{"formula": "cubic KLiSO4 (lithium potassium sulfate)", "sg": "F-43m", "xc": "PBEsol", "formation enthalpy [eV per atom]": -1.95}
{"formula": "tetragonal HfNa2Cl4Br2", "sg": "I4/m", "xc": "PET-OMAD-S (machine-learned potential)", "formation enthalpy [eV per atom]": -1.76}
{"formula": "zinc-blende cadmium selenide", "xc": "LDA", "formation enthalpy [eV per atom]": -0.53, "experimental value": "CdSe (hexagonal, P63mc): formation enthalpy = -136 kJ/mol"}
{"formula": "cubic Hg4TeSe3", "sg": "P-43m", "xc": "r2SCAN", "formation enthalpy [eV per atom]": -0.23}
{"formula": "hexagonal Zn2Ti3Zr3Si", "sg": "P-62m", "xc": "PBEsol", "formation enthalpy [eV per atom]": -0.36}
{"formula": "In3Al2GaP6", "sg": "C2/m", "xc": "HSE06", "formation enthalpy [eV per atom]": -0.11}
{"formula": "tetragonal Al2Mg6Sr", "sg": "P4/mmm", "xc": "HSE06", "remark": "doubtful: it includes the strain energy of another functional's geometry", "formation enthalpy [eV per atom]": -0.08}
{"formula": "MgSnPAs", "sg": "Cc", "xc": "HSE06", "formation enthalpy [eV per atom]": -0.39}